Simulation summary

crystal, space group, functional, result
NiPdCuGa, I-4m2, r²SCAN, ε′(633 nm) -6.4; imaginary permittivity ε″ at 633 nm 16
Na6PtAs2, R-3m, r²SCAN shifted to the HSE06 gap, ordinary refractive index at 589 nm 2.91; refractive index along the c axis at 589 nm 3.61
V2FeIr9, P4/mmm, r²SCAN, average QTAIM atomic volume of V 8.3 Å3; average QTAIM atomic volume of Fe 9.2 Å3; average QTAIM atomic volume of Ir 15.6 Å3
MgCu₂Si₂, I4/mmm, r²SCAN, modulus of rigidity (G) 30.2 GPa; Young's modulus E 83.1 GPa; Poisson's coefficient ν 0.37; D_calc 4.63 g/cm3; hydrostatic bulk modulus 108 GPa; Ranganathan–Ostoja-Starzewski anisotropy index 0.42